At the r2SCAN linear response level, K2NiF4-type CrSr₂O₄ shows a magnon velocity vm calculated by the linear-response method of 22.5 km s⁻¹.